Formula  Symmetry  Method  Center of gravity of the occupied Ru d-projected DOS [eV]
rhenium ruthenium boride (Re2Ru5B13)  P-6m2  r²SCAN  -4.23
TaRuB  Pmma  r²SCAN  -3.76
tantalum ruthenium boride (Ta3Ru5B2)  P4/mbm  r²SCAN  -3.60